| compound | space group | system | theory | remark | result |
|---|---|---|---|---|---|
| Ag₈Sn₃ | No. 12 | Ga incorporated on the Sn sublattice (next to 11 Ag and 1 Sn), 1 in 9 | HSE06 hybrid DFT | doubtful: it includes the strain energy of another functional's geometry | energy of substitution -0.1 eV |
| Ba3MnSn2O9 | P-3m1 | neutral Mn-on-Sn antisite, 30-atom cell | r2SCAN meta-GGA | - | total magnetic moment per cell 9 μ_B; maximum site-projected spin moment 2.701 μ_B |
| TiCuB | No. 63 | C incorporated on the B sublattice, 1 in 10 | r2SCAN meta-GGA | - | a 3.263 Å; b-axis length 13.21 Å; lattice constant c 2.979 Å; ⟨d_NN⟩ (dopant site, 2-fold coordination) 1.663 Å; ΔV_atom/V_atom -0.822 % |
| Zr₃MoC₂N₂ | No. 8 | - | DFT (PBEsol) | - | V/N 12 A^3/atom |
| ScSb₃Se₄Te₂ | No. 8 | isolated sheet, 1 layer | HSE06 hybrid DFT | doubtful | E_vac − E_VBM 5.9 eV |
| CoPtSi | No. 216 | neutral Si-on-Pt antisite, 24-atom cell | HSEsol | - | D(E) averaged from about 0.4 eV below to about 0.4 eV above E_F 0.227 states/eV per atom |
| Fe4CoPt3 | I4/mmm | - | DFT (PBEsol) | - | ΔE_f -0.1 eV atom⁻¹ |
| Sr3CaCd4P6 | Cm | - | HSE06 hybrid DFT | - | V/N 24 A^3/atom |